{"compound": "PdP2 (palladium diphosphide)", "space_group": "C2/c", "method": "DFT-HSE06", "calculated least direct gap [eV]": 1.36}
{"compound": "Ba6Gd2W3O18", "space_group": "R-3", "method": "DFT-HSE06", "calculated least direct gap [eV]": 4.16}
{"compound": "Sr3SnSe2S2", "space_group": "Cm", "method": "r2SCAN+rVV10", "calculated least direct gap [eV]": 0.92}
{"compound": "Th2CdP2O2", "space_group": "P-4m2", "method": "DFT-HSE06", "calculated least direct gap [eV]": 0.97}
{"compound": "Na2LiP7", "space_group": "P-1", "method": "DFT-r2SCAN", "calculated least direct gap [eV]": 2.25}
{"compound": "Ba2Pb2Mn3O10", "space_group": "Cmce", "method": "r2SCAN+U", "calculated least direct gap [eV]": 1.88}
{"compound": "Zn2AsI", "space_group": "I-42d", "method": "DFT-HSE06", "calculated least direct gap [eV]": 2.24, "calculated band gap with spin-orbit coupling [eV]": 2.04}
{"compound": "CsCdAlP2", "space_group": "Cccm", "method": "r2SCANh", "calculated least direct gap [eV]": 1.90, "calculated band gap with spin-orbit coupling [eV]": 1.79, "density [g/cm³]": 3.83, "energy above competing phases [meV/atom]": 28}